## Li3PrP2 (P-3m1)
r²SCAN shifted to the HSE06 gap results
n⊥c (λ = 589 nm): 3.77
refractive index n in the crystallographic c direction at λ = 589 nm: 3.99